Computed values

Crystal	System	Functional	Remark	Result
dissociation of adsorbed SiH2I2 into SiH2I* and I* on the Ni/Si-terminated (111) surface of NiSi at an I precoverage of 5.2 nm⁻²	supercell area of 1.16 nm²	harmonic transition-state theory on r2SCAN+rVV10//rev-vdW-DF2	the same calculation in rev-vdW-DF2 missed its lab check on clean surfaces' barriers; the layer rearranges into a higher form than its reference, and a lower one may exist; an adsorbed state may be short-lived; the surface itself rearranges	log10(k_rev/s⁻¹) at 300 °C, per site at unit coverages -0.4
amorphous In-Ga-Zn-O (In:Ga:Zn = 2:1:1)	O atom (of a hydroxyl; neighbours Zn at 2.10 Å (which has 4 O), In at 2.21 Å (5 O), In at 2.28 Å (5 O); H at 1.007 Å; 1.01 Å from the defect) at interstitial H (charge +1; as a hydroxyl; nearest metals Ga at 2.5 Å, Zn at 2.6 Å, In at 2.7 Å, Zn at 2.8 Å and In at 3.0 Å)	r2SCAN with a full core hole	such values missed their lab check; a learned potential made the glass; includes a lasting rearrangement of the glass	shift in the O K-edge absorption threshold with respect to the same atom without the defect 1.00 eV; ΔE_centroid (O K-edge XAS, relative to the same atom without the defect) 1.04 eV